Computed values

crystal & symmetry & functional & E$_{coh}$ (RPA) [eV/atom] \\
\hline
P5 Se3 Zr4 & P4mm & the RPA on formation and cohesion (on r2SCAN's orbitals) & 5.16 \\